When Cr at the [001] Σ13 (510) symmetric tilt grain boundary in bcc Mo (0.76 nm² per solute atom) is calculated with r2SCAN (remark: this method missed its lab check), the energy change on moving the solute from a substitutional site in bulk Mo to the most stable segregation site is -0.48 eV.
When bromine segregated at the Mo(001)∥TiN(001) coincidence interface (1 solute per 0.79 nm², 8:9 surface unit cell match, twist angle 45°, TiN strain -0.7% and -0.7%) is calculated with RPBE (remark: not checked against measurements; an idealized interface, with no sites tried inside the TiN), the energy change on moving the solute from a substitutional site in bulk Mo to the most stable segregation site is -2.57 eV.